DFT results

Q: What does r2SCAN give for K4Pb2S2TeSe [Pm]?
A: The mean clamped-ion dielectric constant is 4.721 and the long-wavelength refractive index n∞ averaged over polarisation directions is 2.173.

Task: estimate the PBEsol result for RuNi2Ge3 [P4/mmm].
Answer: average volume per atom 12.9 Å³/atom

Task: estimate the rVV10 result for β-V2O5 ((001) in-plane biaxial strain of -1.2%).
Answer: calculated bandgap energy 1.54 eV
In experiments on unstrained V2O5 (Pmmn), the band gap is 2.34 eV.

Q: What does HSE06 give for AuPd [I41/amd]?
A: The average volume per atom is 16.2 Å³/atom.

Q: What does AM05 give for CsRbLi2Te2 [P4mm]?
A: The average volume per atom is 34.0 Å³/atom.

Task: estimate the PET-OMat-S (machine-learned potential) result for Ta2WRu2 [I4mm] (remark: without LO-TO splitting).
Answer: ω_max(Γ) 191 cm⁻¹

Task: estimate the BEEF-vdW result for Cs2CoRhS4 [Imm2] (remark: doubtful: it includes the strain energy of another functional's geometry).
Answer: E_f -0.74 eV atom⁻¹

Q: What does optPBE-vdW give for Nb4VCrC2N4 [Cm]?
A: The E_f is -0.80 eV atom⁻¹.

Q: What does MACE-MPA-0 (machine-learned potential) give for Zr2TiHfO8 [Imm2]?
A: The E_f is -3.44 eV atom⁻¹.

Q: What does PBEsol give for gamma-TiAl [P4/mmm] (uniaxial strain ε = -3% along [001])?
A: The average volume per atom is 15.6 Å³/atom.

Q: What does BLYP give for YZrZn2 [P4/mmm]?
A: The DOS within ~0.4 eV of EF is 0.860 states/eV per atom.

Q: What does HSE06 give for Cd5SSeTe3 [R3m] (uniaxial strain ε = -1.6% along [0001])?
A: The length of lattice vector a is 4.506 angstrom, the unit-cell edge length c is 54.17 angstrom, the density is 5.523 g/cm³, the ⟨dNN⟩ is 2.691 angstrom, the d_min(Se–first shell) is 2.644 angstrom and the longest center-to-vertex distance in the Se coordination polyhedron is 2.708 angstrom.

Q: What does PBEsol give for CdHgSeTe [Pm] (+1.6% uniaxial strain along [001], other dimensions held) (remark: without LO-TO splitting)?
A: The ω_max(Γ) is 166 cm⁻¹.

Task: estimate the PBEsol result for YCo2BSi [I4mm].
Answer: DOS within ~0.2 eV of EF 0.429 states/eV per atom, Voigt–Reuss–Hill shear modulus 115.3 GPa, aggregate Young's modulus Y (VRH) 279.0 GPa, elastic stiffness coefficient c11 323.0 GPa, elastic stiffness coefficient c12 120.1 GPa and elastic stiffness coefficient c13 104.0 GPa

Q: What does SevenNet-0 (machine-learned potential) give for Nb2C [P-3m1] ((10-10) in-plane biaxial strain of +2.4%)?
A: The average volume per atom is 14.7 Å³/atom.

Task: estimate the vdW-DF-C09 result for Ca2Ag3Au [R-3m] (keeping the Ca2Pd3Au lattice).
Answer: DOS within ~0.2 eV of EF 0.605 states/eV per atom

Task: estimate the PBEsol result for CaZnCu [P4/nmm].
Answer: E_f -0.16 eV atom⁻¹

Q: What does r²SCAN+D3(BJ) give for Mo2S2SeTe [Cm]?
A: The d_min(S–first shell) is 2.410 angstrom and the longest center-to-vertex distance in the S coordination polyhedron is 2.420 angstrom.

Q: What does rVV10 give for Cd5S3Te2 [I-4m2]?
A: The E_f is -0.55 eV atom⁻¹.

Task: estimate the PBEsol result for CaMg2BiAs [P3m1].
Answer: K0 45 GPa

Q: What does r2SCAN give for ScAgTiS4 [Imma] (remark: doubtful: the gap is so narrow that the bands may be crossed or inverted)?
A: The calculated bandgap energy is 0.08 eV.

Q: What does rVV10 give for Ga2SnI6 [R3]?
A: The elastic stiffness coefficient c33 is 21.56 GPa, the elastic stiffness coefficient c44 is 5.65 GPa and the Poisson's ratio (Voigt–Reuss–Hill average) is 0.294.

Q: What does PET-MAD-S 1.6 (machine-learned potential) give for TiMoRuPt [Pmmm]?
A: The Voigt–Reuss–Hill shear modulus is 88.30 GPa, the aggregate Young's modulus Y (VRH) is 235.1 GPa, the Poisson's ratio (Voigt–Reuss–Hill average) is 0.331, the longitudinal sound velocity vl (polycrystalline) is 5.343 km/s, the polycrystalline shear wave velocity is 2.683 km/s and the ΘD (elastic) is 364.2 K.

Task: estimate the PBEsol result for Au2SnSb2 [R-3m].
Answer: DOS within ~0.2 eV of EF 0.493 states/eV per atom, Voigt–Reuss–Hill shear modulus 19.92 GPa, aggregate Young's modulus Y (VRH) 55.46 GPa, elastic stiffness coefficient c11 117.8 GPa, elastic stiffness coefficient c12 66.08 GPa and elastic stiffness coefficient c13 77.01 GPa